First-principles data

[GGA-PBEsol] orthorhombic tridymite (silicon dioxide) in C2221: longest Si–X distance (X = first-shell neighbor) = 1.620 Å